Hf3TlB5 (space group P-6m2) by r2SCAN → ΔE_f -0.88 eV per atom
Ba2Ru3Ga8 (space group C2/m) by SCAN → ΔE_f -0.53 eV per atom
Cs2AsSe2 (space group P2_1/c) by r2SCAN+rVV10 → ΔE_f -1.03 eV per atom
La5W2O12 (space group C2/m) by r2SCAN+U → ΔE_f -3.30 eV per atom
YNi3 (space group R3m) by r2SCAN → ΔE_f -0.28 eV per atom
AgW4N6 (space group Pmm2) by r2SCAN → ΔE_f -0.27 eV per atom
Ca5Zn7Mo6O30 (space group P1) by r2SCAN → ΔE_f -2.30 eV per atom
Cs2Ta2Te3S3 (space group Cm) by r2SCAN+rVV10 → ΔE_f -0.86 eV per atom
Zn16Sn8Si8BiP31 (space group P1) by r2SCAN → ΔE_f -0.30 eV per atom
Rb3NbTeS3 (space group Pmc2_1) by r2SCAN+rVV10 → ΔE_f -1.34 eV per atom
CsNdTe2 (space group R-3m) by r2SCAN+rVV10 → ΔE_f -1.69 eV per atom
Li3Ni2Ga3 (space group R-3m) by r2SCAN → ΔE_f -0.34 eV per atom